With DFT-HSE06, we obtain for a (001) slab of SnBa₂Te₃ (#15) (9.0 Å film) a valence band maximum below the vacuum level of 4.20 eV. With DFT-PBEsol, we obtain for Sn substituting for P (3-fold site) in BaP3 (C2/m) (1 in 24) a substitution energy of 1.09 eV.